SnPtS3Se (Pm) | GW (G0W0@HSE06) | strong-absorption onset (α = 10 μm⁻¹): 2.533 eV | reflectivity at 589 nm: 30.97 % | refractive index at a wavelength of 589 nm: 3.510 | Im(ñ) at 589 nm: 0.000 | refractive index at a wavelength of 193 nm: 2.238 | Im(ñ) at 193 nm: 1.737
lithium niobate (R3m) | r²SCAN | compression modulus: 137 GPa; vs experimental value: LiNbO3 (R3c): bulk modulus 115.4 GPa (single crystal, 298 K, constant E, Reuss value from measured single-crystal elastic constants)
Sc4ZrFe5 (P4/mmm), at 6 GPa | AM05 (remark: doubtful) | spin polarisation near the Fermi level: -54.79 %
Cr<sub>2</sub>NiCu (P4/mmm), on the lattice of Cr2PtCu | EV93 | net magnetic moment μ: 0.00 μB/atom
W<sub>4</sub>CoP (P4/mcc) | PET-OMat-S (machine-learned potential) | C<sub>44</sub>: 89.84 GPa | Poisson's ratio (Voigt–Reuss–Hill average): 0.341 | speed of sound (longitudinal, polycrystalline): 5.051 km s⁻¹ | speed of sound (shear waves, polycrystal): 2.481 km s⁻¹ | θ<sub>D</sub>^el: 342.5 K
CuSi (F-43m) | OFR2 | formation energy per atom: 0.65 eV per atom
V<sub>2</sub>MoS<sub>4</sub>Se<sub>2</sub> (P3m1) | vdW-DF-cx | net magnetic moment μ: 0.17 μB/atom
Ni<sub>9</sub>ZnSb<sub>2</sub> (P4/mmm) | MS0 | density of electronic states g(E) within roughly 0.4 eV on either side of the Fermi level: 0.563 states/eV per atom | spin polarisation near the Fermi level: -19.14 % | largest local magnetic moment (spin contribution): 0.686 μ_B
Ta<sub>3</sub>VC<sub>4</sub> (Pm-3m), +1.6% uniaxial strain along [001] | MS2 | density of electronic states g(E) within roughly 0.2 eV on either side of the Fermi level: 0.442 states/eV per atom
In5PAs4 (R-3m) | GGA-PBEsol | formation energy per atom: -0.05 eV per atom
Cd<sub>4</sub>Zn<sub>4</sub>Se<sub>7</sub>Te (Pmm2), +1.5% shear strain between [001] and [100] | GW (G0W0@HSE06) | calculated smallest direct gap: 1.780 eV
Mg<sub>6</sub>Rh<sub>2</sub>Pt (P-3m1), +1% biaxial strain in the (0001) plane | r²SCAN | calculated band gap E<sub>g</sub>: 0.00 eV